DFT results

r2SCAN gives Ta₄Nb₂Fe₇(0001) surface [R3̄m] a ΔE_COOH* (r2SCAN) of -2.95 eV, a ΔE_HCOO* (r2SCAN) of -3.75 eV and an adsorption energy of COOH relative to that of HCOO at the r²SCAN level of 0.798 eV.